Formula & Space group & Method & Result \\
\hline
W$_{3}$Zr$_{4}$ & P6/mmm & r²SCAN & states at the Fermi level per eV per atom of its element (Zr 4d) 0.83; states at the Fermi level per eV per atom of its element (W 5d) 0.55 \\
Cu$_{4}$TeS$_{3}$ & Pmn2$_{1}$ & r²SCAN & states at the Fermi level per eV per atom of its element (Cu 3d) 0.48; states at the Fermi level per eV per atom of its element (Te 5s) 0.011; states at the Fermi level per eV per atom of its element (Te 5p) 1.33; states at the Fermi level per eV per atom of its element (S 3p) 0.67 \\
La6Sb3As2Te & C2/m & r2SCAN+rVV10 & states at the Fermi level per eV per atom of its element (Te 5s) 0.001; states at the Fermi level per eV per atom of its element (Te 5p) 0.040 \\
Sn$_{6}$Co$_{4}$Zr & I$\bar{4}$2m & r²SCAN & states at the Fermi level per eV per atom of its element (Zr 4d) 0.96; states at the Fermi level per eV per atom of its element (Co 3d) 0.75; states at the Fermi level per eV per atom of its element (Sn 5s) 0.029; states at the Fermi level per eV per atom of its element (Sn 5p) 0.18 \\
InRh$_{3}$Mn$_{2}$ & Cmmm & r²SCAN & states at the Fermi level per eV per atom of its element (Mn 3d) 0.25; states at the Fermi level per eV per atom of its element (Rh 4d) 0.52; states at the Fermi level per eV per atom of its element (In 5s) 0.035; states at the Fermi level per eV per atom of its element (In 5p) 0.15 \\
Zr$_{6}$CON$_{2}$ & R3 & r²SCAN & states at the Fermi level per eV per atom of its element (Zr 4d) 0.55; states at the Fermi level per eV per atom of its element (C 2p) 0.16; states at the Fermi level per eV per atom of its element (O 2p) 0.051; states at the Fermi level per eV per atom of its element (N 2p) 0.086 \\
In$_{4}$IrMg & I4/mcm & r²SCAN & states at the Fermi level per eV per atom of its element (Ir 5d) 0.39; states at the Fermi level per eV per atom of its element (In 5s) 0.096; states at the Fermi level per eV per atom of its element (In 5p) 0.36 \\
AuTa2S4 & Imm2 & r²SCAN & states at the Fermi level per eV per atom of its element (Au 5d) 0.039; states at the Fermi level per eV per atom of its element (Ta 5d) 1.14; states at the Fermi level per eV per atom of its element (S 3p) 0.16 \\
Nb3AsTe3 & P63/m & r²SCAN & states at the Fermi level per eV per atom of its element (Nb 4d) 0.65; states at the Fermi level per eV per atom of its element (As 4s) 0.003; states at the Fermi level per eV per atom of its element (As 4p) 0.10; states at the Fermi level per eV per atom of its element (Te 5s) 0.005; states at the Fermi level per eV per atom of its element (Te 5p) 0.11 \\
Ca2PdPt3Si4 & P-4m2 & r²SCAN & states at the Fermi level per eV per atom of its element (Ca 3d) 0.36; states at the Fermi level per eV per atom of its element (Pd 4d) 0.35; states at the Fermi level per eV per atom of its element (Pt 5d) 0.28; states at the Fermi level per eV per atom of its element (Si 3p) 0.42 \\
Pd3Cu2Si & Cmmm & r²SCAN & states at the Fermi level per eV per atom of its element (Pd 4d) 0.23; states at the Fermi level per eV per atom of its element (Cu 3d) 0.12; states at the Fermi level per eV per atom of its element (Si 3p) 0.41 \\
LaCo2As2 & I4/mmm & r²SCAN & states at the Fermi level per eV per atom of its element (La 5d) 0.44; states at the Fermi level per eV per atom of its element (La 4f) 0.12; states at the Fermi level per eV per atom of its element (Co 3d) 0.61; states at the Fermi level per eV per atom of its element (As 4s) 0.030; states at the Fermi level per eV per atom of its element (As 4p) 0.25 \\